DFT results

TiPd2Sb (P4/mmm), As substituting for Sb, 1 in 8; HSE; average DOS within approximately ±0.4 eV of the Fermi level 0.430 states/eV per atom
Bi2 Ca1 Hf1 O6 (R3), antimony incorporated on the bismuth sublattice (site 2 of 2), 1 in 6; HSE; calculated widest gap in the density of states around EF 4.250 eV; calculated energy gap between occupied and unoccupied states 4.250 eV